Within GGA-PBEsol, Y substituting for Ta in LaTaO4 [Cmc21] (1 in 4) is found to have a calculated largest spacing between adjacent energy levels near the Fermi level of 3.381 eV and a calculated electronic gap between occupied and empty levels of 3.381 eV.